CuRhMgSr in R3m by r2SCAN -> d_NN(Mg–Rh) 2.59 Å, d_NN(Mg–Cu) 2.60 Å, d_NN(Sr–Cu) 2.97 Å